Crystal, Space group, Functional, net magnetic moment μ [μB/atom]
Al3NTe3, "C2221, No. 20", r2SCAN+rVV10, 0.00